First-principles data

Q: What does rVV10 give for WMoSe2Te2 [Cm]?
A: The V/N is 24.2 Å³/atom.

Q: What does DFT-HSE06 give for Sn2STe [Pmc21]?
A: The V/N is 29.8 Å³/atom.

Task: estimate the DFT-r2SCAN result for ScRuIn [I4mm].
Answer: V/N 18.1 Å³/atom

Task: estimate the DFT-PBEsol result for Zr3CoNi2Al3 [P-62m].
Answer: V/N 15.5 Å³/atom

Q: What does rev-vdW-DF2 give for W3Se5Te [Cm]?
A: The V/N is 21.6 Å³/atom.

Task: estimate the DFT-PBEsol result for SrCaPt6Ga4 [P6/mmm].
Answer: V/N 17.8 Å³/atom

Q: What does DFT-PBEsol give for HgSnS [P3m1] (remark: doubtful: it relaxed to a cell whose proportions differ from the given one's by over 8%)?
A: The V/N is 24.9 Å³/atom.

Task: estimate the PET-OMat-S (machine-learned potential) result for CsH2I [Pmmn].
Answer: V/N 32.9 Å³/atom